First-principles data

* orthorhombic CdSr2P2 in Cmc2_1: HSE06 formation enthalpy -1.0 eV/atom